- VPd4Ni3Ge4 (P-4m2), Li substituting for Ni (site 3 of 3), 1 in 12: MACE-MPA-0 (machine-learned potential) substitution energy 0.2 eV
- Zn8S3Te5 (Pm), Cu substituting for Zn (site 6 of 8), 1 in 16: PET-MAD-S 1.6 (machine-learned potential) substitution energy 1.1 eV
- Rb2TeCl2Br4 (I4/m), substitutional S impurity at the Te site, on 1 of 4 sublattice sites: r2SCAN meta-GGA substitution energy 2.4 eV
- Ti4Nb3VN8 (Cm), Mo substituting for Ti (site 3 of 4), 1 in 12: DFT-LDA (remark: doubtful: it includes the strain energy of another functional's geometry) substitution energy 3.3 eV
- D019 Ni3Sn, substitutional Cd impurity at the Ni site, on 1 of 18 sublattice sites: SevenNet-0 (machine-learned potential) substitution energy 0.9 eV
- CaV2O6 (C2/m), substitutional S impurity at the O site (site 1 of 3), on 1 of 36 sublattice sites: WC (remark: doubtful: it includes the strain energy of another functional's geometry) substitution energy 2.9 eV
- ZrSn3Se8 (P2/m), substitutional Bi impurity at the Se site (site 1 of 3), on 1 of 16 sublattice sites: r²SCAN+D3(BJ) substitution energy 1.7 eV
- Mg5Sb (Cmmm), substitutional Sn impurity at the Mg site (site 2 of 3), on 1 of 30 sublattice sites: HSE06 hybrid DFT (remark: doubtful: it includes the strain energy of another functional's geometry) substitution energy -0.1 eV
- Sc6Si2C (Fm-3m), substitutional Hf impurity at the Sc site, on 1 of 24 sublattice sites: PET-OMAD-S (machine-learned potential) substitution energy 0.3 eV
- GeSi4C2 (Cm), substitutional As impurity at the Si site (site 5 of 8), on 1 of 24 sublattice sites: BEEF-vdW substitution energy 0.3 eV
- HfNb3CN2 (C2), substitutional B impurity at the C site, on 1 of 5 sublattice sites: r²SCAN+SOC (remark: doubtful: it includes the strain energy of another functional's geometry) substitution energy 0.6 eV
- TbNiBC (P4/nmm), Co substituting for Ni, 1 in 8: DFT (PBEsol) substitution energy 0.1 eV
- ZrTiSe4 (P2/m), substitutional Bi impurity at the Zr site, on 1 of 4 sublattice sites: r²SCAN+rVV10 (remark: doubtful: it includes the strain energy of another functional's geometry) substitution energy 4.3 eV
- ZnTe (P6422), substitutional Be impurity at the Zn site, on 1 of 12 sublattice sites: N12 substitution energy 0.6 eV
- Bi2Se3O10 (C2/c), substitutional Br impurity at the Se site (4-fold site), on 1 of 6 sublattice sites: DFT (PBEsol) substitution energy 4.7 eV
- V5Se4 (I4/m), Au substituting for V (12-fold site), 1 in 15: BEEF-vdW (remark: doubtful: it includes the strain energy of another functional's geometry) substitution energy 2.4 eV